Calculated properties

At the PBE+D3(BJ) level, a sheet of BiSbSTe2 (R3m) (3 layers) shows a cleavage energy of 0.6 J m⁻².